r2SCAN meta-GGA predicts that Ga2Al2N3P (R3m, No. 160) (+0.5% biaxial strain in the (0001) plane) has a cell length a of 3.298 angstrom, a unit cell dimension c of 32.96 angstrom, a theoretical density of 4.275 g/cm^3, an avg. NN distance r_NN of 1.982 angstrom, a smallest first-neighbour distance of nitrogen of 1.891 angstrom and a largest N–ligand distance in the first coordination shell of 2.002 angstrom.
rMS-RPBEl gives SrCaCu2As2 (P-3m1) a formation energy from the elements of -0.8 eV atom⁻¹.
r2SCAN meta-GGA gives HfZr7C4N (R3m, No. 160) an average volume per atom of 16 Å³/atom.
r2SCAN meta-GGA predicts that TiGeSe (P4/nmm) (+0.5% uniaxial strain along [100]) has a unit cell dimension c of 7.889 angstrom, a theoretical density of 6.443 g/cm^3, an avg. NN distance r_NN of 2.658 angstrom, a smallest first-neighbour distance of titanium of 2.711 angstrom, a largest Ti–ligand distance in the first coordination shell of 2.833 angstrom and an average transverse strain of -0.130 %.
r2SCAN meta-GGA gives InAl3N2As2 (Cmm2, No. 35) (on the lattice of InGa3N2As2) a density of electronic states g(E) within roughly 0.2 eV on either side of the Fermi level of 0.116 states/eV per atom.
rVV10 predicts that CBrN (R3m, No. 160) (on the lattice of CIN) has a theoretical band gap E_g of 4.7 eV.
DFT (PBEsol) predicts that KCuH3 (I4/mmm, No. 139) has a lowest optical phonon frequency at Γ (imaginary shown as negative) of 78.42 cm-1.
r2SCAN meta-GGA gives Ba2IrPtIn4 (Amm2, No. 38) (+2% uniaxial strain along [010]) an average volume per atom of 27 Å³/atom.
MACE-MPA-0 (machine-learned potential) gives CoPtNi4Al8 (P2/m) (remark: without LO-TO splitting) a maximum zone-center phonon frequency (no LO-TO splitting) of 364 cm-1.
r2SCAN meta-GGA gives HfZrW2Si2 (Amm2, No. 38) an average volume per atom of 17 Å³/atom.
Hartree-Fock gives In8NAs7 (R3, No. 146) a theoretical band gap E_g of 4.2 eV.
rMS-RPBEl predicts that La3Mg4Sc (P4/mmm) has a theoretical band gap E_g of 0.0 eV.
HSE06 hybrid DFT predicts that TlPbIBr2 (Cmc21, No. 36) has a formation energy from the elements of -1.0 eV atom⁻¹.
vdW-DF3-opt2 gives Nb2ZrSeTe5 (P3m1) a density of electronic states g(E) within roughly 0.2 eV on either side of the Fermi level of 0.662 states/eV per atom.
DFT (PBEsol) gives Au5Zn4Al (P4/mmm, No. 123) an average volume per atom of 15 Å³/atom.
r2SCAN meta-GGA gives Cd2Zn2S3Se (R3m, No. 160) a hole effective mass (harmonic mean over directions) of 0.369 m_e.
DFT (PBEsol) predicts that TiRhCoPb (F-43m, No. 216) (remark: not the ground state) has a lowest optical phonon frequency at Γ (imaginary shown as negative) of 146.1 cm-1.
r2SCAN+D3(BJ) predicts that SNF (P-421c, No. 114) (at 3 GPa) has a median of the energy distribution of optical transitions of 8.836 eV.
PET-MAD-S 1.6 (machine-learned potential) predicts that Pd2AlSi (P21/c, No. 14) (remark: without LO-TO splitting) has a maximum zone-center phonon frequency (no LO-TO splitting) of 372 cm-1.
rev-vdW-DF2 predicts that Ru3PtNi2 (Pmma) (remark: doubtful: it includes the strain energy of another functional's geometry) has a formation energy from the elements of 0.2 eV atom⁻¹.
HSE06 hybrid DFT predicts that Hf2WAl2Ga (C2/m, No. 12) has a theoretical band gap E_g of 0.0 eV.
rMGGAC gives Pb6S2SeTe3 (C2/m) an optical absorption threshold at 10 per micron of 1.850 eV, a reflectance at 589 nm of 47.60 %, a refractive index at 589 nm of 5.290, an extinction coefficient κ (λ = 589 nm) of 0.906, a refractive index at 193 nm of 0.960 and an extinction coefficient κ (λ = 193 nm) of 1.634.
PET-OMat-S (machine-learned potential) gives Co2TaSi2 (I4/mmm, No. 139) (+1.2% biaxial strain in the (100) plane) an average volume per atom of 13 Å³/atom.
EAM (force field) gives Co2Pt2Cu3 (C2/m, No. 12) (+1.5% biaxial strain in the (001) plane, other dimensions held) a ΔE vs. the undeformed cell of 6.186 meV/atom and a mean in-plane stress (negative in compression) of 5.265 GPa.